Calculations on the Pt_{Os} defect in lutetium osmium boride (LuOs3B2) in P6/mmm (on 1 of 18 sublattice sites) with r2SCAN meta-GGA yield a lattice constant a of 5.507 Å, a lattice constant c of 3.010 Å, a mean distance from the doped site to its 4 nearest neighbours of 2.227 Å and a change in volume per atom of 0.310 %. With PBE0, we obtain for the W_{Sb} defect in rosiaite-type lead metaantimonate (on 1 of 12 sublattice sites) a calculated gap between filled and empty levels of 2.089 eV, a net spin moment of the cell of 1 μB and a largest spin moment on one atom of 0.418 μB. Calculations on magnesium cadmium zinc sulfide (MgCdZn2S4) in P3m1 with DFT (PBEsol) yield a hole mass (harmonic mean over directions) of 0.508 m_e, a shear modulus (Hill average) of 23.50 GPa, a Young's modulus (Hill average) of 63.15 GPa, an elastic constant C11 of 98.98 GPa and an elastic constant C12 of 52.78 GPa. Calculations on the Si_{Sb} defect in In3AlSb2As2 in C2 (Si doping level: 25%) with r2SCAN meta-GGA yield a lattice constant a of 13.73 Å, a lattice constant b of 6.176 Å, a lattice constant c of 6.170 Å, a mean distance from the doped site to its 4 nearest neighbours of 2.565 Å and a change in volume per atom of -2.978 %. Calculations on indium aluminum gallium phosphide (In4AlGa3P8) in P3m1 with DFT (PBEsol) yield a hole mass (harmonic mean over directions) of 0.242 m_e and an energy of mixing from InGaP2 and InAlP2 in the P3m1 structure of 1.042 meV/atom. With HSE06 hybrid DFT, we obtain for a sheet of Si3H (with Cl for the outermost H) a calculated smallest direct gap of 2.348 eV. Calculations on the Co-Ir compound Co3Ir in Pm-3m with DFT-LDA (remark: doubtful: it includes the strain energy of another functional's geometry) yield an energy of mixing from Ir and Co in the Fm-3m structure of 25.93 meV/atom. With r2SCAN meta-GGA, we obtain for the Bi_{Te} defect in PbSnSTe in R3m (on 1 of 7 sublattice sites) (remark: doubtful) a substitution energy of 1.6 eV. With DFT (PBE), we obtain for a (100) slab of yttrium scandium nitride (YSc4N5) in C2/m (film thickness 4.7 Å) a work function of 3.8 eV. Calculations on a (110) slab of Co-Pd compound Co3Pd in Pmmm (film thickness 8.3 Å) with MACE-MPA-0 (machine-learned potential) yield a surface energy of 1.7 J/m². When ZrSSe (P-3m1) is measured, the band gap is 1.46 eV (single crystal, n-type, approximate). Calculations on a 2D form of ZrSSe in P3m1 (5L) with rev-vdW-DF2 yield a calculated band gap of 0.4 eV. With PET-OMAD-S (machine-learned potential), we obtain for Nb8C3N3 in C222 a bulk modulus of 253 GPa. With MACE-MPA-0 (machine-learned potential), we obtain for a (100) slab of titanium niobium oxide (TiNbO4) in Cmmm (film thickness 6.6 Å) a surface energy of 0.5 J/m². With PET-MAD-S 1.6+D3(BJ) (machine-learned potential), we obtain for a 2D form of HfTiN2Cl2 in P21/m (1L nanosheet) a cleavage energy of 0.3 J/m². Calculations on the Vac_{S}^0 defect (site 5 of 5) in zinc sulfide (ZnS) in Cm (S-rich case, periodic cell with 30 atoms) with DFT (PBE) yield a formation energy of 3.8 eV. With PET-OMAD-S (machine-learned potential), we obtain for the (11-20) surface of InGaAlN3 in P3m1 (9.9 Å film) a surface energy of 1.6 J/m². Calculations on the Ni_{Pd} defect in Co-Pd compound Co2Pd in I4/mmm (Ni doping level: 11.1%) with DFT (PBE) yield a density of states within about 0.4 eV of the Fermi level of 1.064 states/eV per atom, a spin polarisation near the Fermi level of -66.02 %, a net spin moment of the cell of 34.17 μB and a largest spin moment on one atom of 1.763 μB. Calculations on a (11-20) slab of Zn2STe in R3m (film thickness 8.1 Å) with DFT-LDA (remark: doubtful: it includes the strain energy of another functional's geometry) yield a surface energy of 0.4 J/m². Calculations on a 2D form of vanadium disulfide (VS2) in P-3m1 (2L) with DFT-LDA yield a density of states within about 0.2 eV of the Fermi level of 0.698 states/eV per atom. With DFT (PBEsol), we obtain for the (10-10) surface of LuSc2N3 in P-3m1 (11.2 Å film) a surface energy of 3.4 J/m². Calculations on TaWB2 in R-3m with DFT (PBE) yield a lattice constant a of 3.200 Å and a lattice constant c of 15.73 Å. Calculations on a 2D form of AuHO2 in Pmn21 (1L nanosheet) with rVV10 yield a height between the outermost atoms of 1.204 Å, a lattice constant a of 3.104 Å and a lattice constant b of 4.574 Å. Calculations on LuSi2NbO8 in I-4m2 with DFT (PBEsol) yield a volume of 11 Å³ per atom. Calculations on a (11-20) slab of tantalum niobium carbide (TaNbC2) in P-6m2 (film thickness 7.4 Å) with r2SCAN meta-GGA yield a density of states within about 0.2 eV of the Fermi level of 0.473 states/eV per atom.